Simulation summary

formula; symmetry; system; method; result
CdNiO2; R-3m, no. 166; (0001)-plane biaxial strain: +2.4%, cell clamped out of plane; PBE+U; "largest atomic spin magnetic moment 1.737 μB; elastic strain energy 13.80 meV per atom; average in-plane stress (σxx + σyy)/2 (tensile > 0) 7.538 GPa"
ordered Hf0.75Zr0.25O2; Pmm2, no. 25; biaxially strained by -1.5% in the (010) plane; r2SCAN+rVV10; "elastic strain energy 5.227 meV per atom; average in-plane stress (σxx + σyy)/2 (tensile > 0) -5.174 GPa"
In4P2AsSb; R3m, no. 160; -; GFN1-xTB (tight binding); atomic volume 29 Å³ per atom
W4SSe7; P3m1; +2.4% biaxial strain in the (0001) plane, other dimensions held; PBE+D3(BJ); electron effective mass 0.46 m0